PBEsol gives a PbHgTi4C2(11-20) slab (P-6m2, #187) (d_slab = 6.3 Å) a specific surface energy of 2.18 J/m². PBE predicts that a Fe2Si(10-10) slab (P-3m1, #164) (d_slab = 10.2 Å) has a specific surface energy of 2.14 J/m². PBEsol gives the (010) surface of diaspore (HAlO2) (Pnma) (4.3 Å film) a specific surface energy of 1.79 J/m². Experiment gives HAlO2 (boehmite, Cmcm) a mean surface energy of 0.5 J/m². EAM (force field) predicts that an AgMo4(010) slab (Fmmm, #69) (d_slab = 6.6 Å) has a specific surface energy of 1.82 J/m². LDA gives the (11-20) surface of TlGaPAs (P3m1) (6.1 Å film) (remark: doubtful: it includes the strain energy of another functional's geometry) a specific surface energy of 0.57 J/m². PBEsol predicts that the (001) surface of CrNb2CN2 (Immm) (18.4 Å film) has a specific surface energy of 2.02 J/m². MACE-MPA-0 (machine-learned potential) gives a MoHfCN(11-20) slab (P3m1, #156) (d_slab = 4.4 Å) a specific surface energy of 2.18 J/m². revPBE predicts that the (110) surface of zinc-blende ZnSe (F-43m) (7.9 Å film) (remark: doubtful: it includes the strain energy of another functional's geometry) has a specific surface energy of 0.17 J/m². Measurements on it find a surface energy of 0.6 J/m² ((110) face, fracture energy, fracture experiments). PW91 predicts that a fluorite CdF2(111) slab (Fm-3m, #225) (d_slab = 9.5 Å) (remark: doubtful: it includes the strain energy of another functional's geometry) has a specific surface energy of 0.33 J/m². MACE-MPA-0 (machine-learned potential) predicts that a wurtzite-derived beta-GaCuO2(100) slab (d_slab = 10.7 Å) has a specific surface energy of 0.66 J/m². r2SCAN predicts that an ordered Ta0.5Nb0.5N(100) slab (Imm2, #44) (d_slab = 5.8 Å) (remark: doubtful: it includes the strain energy of another functional's geometry) has a specific surface energy of 3.31 J/m². LDA predicts that the (001) surface of TiMo2 (Fmmm) (13.1 Å film) (remark: doubtful: it includes the strain energy of another functional's geometry) has a specific surface energy of 3.13 J/m². SevenNet-0 (machine-learned potential) predicts that an ordered In0.25Ga0.75P(11-20) slab (P3m1, #156) (d_slab = 7.9 Å) has a specific surface energy of 0.55 J/m². rev-vdW-DF2 gives a chalcopyrite SnZnP2(110) slab (d_slab = 6.0 Å) (remark: doubtful: it includes the strain energy of another functional's geometry) a specific surface energy of 0.89 J/m². LDA predicts that a MoGeSi(100) slab (Pmn21, #31) (d_slab = 6.8 Å) (remark: doubtful: it includes the strain energy of another functional's geometry) has a specific surface energy of 2.36 J/m². RPBE gives a VNbO5(010) slab (Cm, #8) (d_slab = 5.6 Å) (remark: doubtful: it includes the strain energy of another functional's geometry) a specific surface energy of 0.25 J/m². PET-OMAD-S (machine-learned potential) gives an Ag(111) slab (d_slab = 12.0 Å) a specific surface energy of 0.99 J/m². Experiment gives Ag (Fm-3m) a mean surface energy of 1.14 J/m² (crystal-vapour). LDA predicts that an orthorhombic MgSiN2(100) slab (Pna21, #33) (d_slab = 13.3 Å) (remark: doubtful: it includes the strain energy of another functional's geometry) has a specific surface energy of 2.13 J/m². LDA gives an anatase-type ZrO2(110) slab (d_slab = 5.6 Å) a specific surface energy of 1.66 J/m². Experiment gives ZrO2 (phase not stated) a mean surface energy of 0.6 J/m². TPSS gives a ZnGaInO4(11-20) slab (R3m, #160) (d_slab = 5.0 Å) (remark: doubtful: it includes the strain energy of another functional's geometry) a specific surface energy of 1.12 J/m². SevenNet-0 (machine-learned potential) predicts that a Ga2InAs3(010) slab (Imm2, #44) (d_slab = 12.5 Å) has a specific surface energy of 0.47 J/m². BLYP predicts that a PdTiSi2(010) slab (P21/m, #11) (d_slab = 5.3 Å) (remark: doubtful: it includes the strain energy of another functional's geometry) has a specific surface energy of 0.86 J/m². MACE-MPA-0 (machine-learned potential) predicts that a chalcopyrite GaCuSe2(110) slab (d_slab = 9.8 Å) has a specific surface energy of 0.37 J/m². PBE gives a PbSn2S3(10-10) slab (P-3m1, #164) (d_slab = 3.6 Å) a specific surface energy of 0.34 J/m².